* Si vacancy defect near the (111) Si/SiO2 interface, site bonded to 1 O + 3 Si, 0.9 Å into Si from interface 1: r²SCAN (remark: one site in one model; includes a wider rearrangement of the stack; the carrier is trapped on other atoms nearby; its rebonding leaves an atom further out short of a bond; a broken-symmetry spin state; the same calculation in HSE06 missed its lab check) transition level above valence band of Si (0/-1) 0.66 eV